Calculated properties

Compound	Space group	Theory	Result
scandium aluminum molybdenum oxide Sc₂AlMoO₆	No. 146	r²SCAN+U	band gap pressure coefficient -8.7 meV/GPa; calculated band gap volume deformation potential 1.75 eV; calculated hydrostatic deformation potential of the lowest direct gap (dE/d ln V) 1.44 eV; d(log moment)/d(log volume) 0.15; K 202 GPa
C₁₄H₁₄CdN₂O₅S₂	No. 15	r²SCAN+rVV10	band gap pressure coefficient -67.9 meV/GPa; calculated band gap volume deformation potential 1.21 eV; calculated hydrostatic deformation potential of the lowest direct gap (dE/d ln V) 1.24 eV; K 17.8 GPa
F₃OV	No. 14	r²SCAN+rVV10	band gap pressure coefficient -38.3 meV/GPa; calculated band gap volume deformation potential 0.74 eV; calculated hydrostatic deformation potential of the lowest direct gap (dE/d ln V) 0.55 eV; K 19.3 GPa
CoFe₅O₂₄P₆	No. 146	r²SCAN+U	band gap pressure coefficient 25.1 meV/GPa; calculated band gap volume deformation potential -3.86 eV; calculated hydrostatic deformation potential of the lowest direct gap (dE/d ln V) -3.84 eV; d(log moment)/d(log volume) 0.04; K 154 GPa